When the monoclinic Sc2FeSi2(010) surface (space group C2/m) (5.9 Å slab) is calculated with HISS, the calculated band gap is 0.0 eV.
When Ga substituting for Al in hexagonal Zr5Al3N (space group P6_3/mcm) (1-in-12 replacement) is calculated with PBEsol, the energy of substitution is -0.5 eV.
When a neutral vanadium vacancy defect in trigonal VCl3 (space group P-31m) (24 atoms/cell) is calculated with r2SCAN+D3(BJ), the average outward displacement of the defect's nearest neighbors is 0.133 angstrom and the maximum host-atom displacement Δr_max is 0.200 angstrom.
When a neutral Ru vacancy defect (site 2 of 2) in rhombohedral Y3RuO6 (space group R-3) (40-atom supercell, referenced to the pure elements) is calculated with PBEsol, the energy of formation is 4.3 eV.
When an isolated sheet of rhombohedral Li2SeI6 (space group R-3) (number of layers: 1) is calculated with HSE06+D3, the mean NN distance is 2.829 angstrom, the thickness between the outermost atoms is 3.278 angstrom and the lattice constant a is 7.157 angstrom.
We ran LDA on hexagonal ZrFeSb (space group P6_3mc) and found that its magnetic moment is 0.3 μB/atom.
We ran r2SCAN on tetragonal InGaSbAlAs4 (space group I-4) and found that its E_form is -0.2 eV per atom.
We ran PBEsol on the orthorhombic TaNiGe(100) surface (space group Pnma) (6.2 Å slab) and found that its density of states within about 0.2 eV of the Fermi energy is 1.037 states/eV per atom.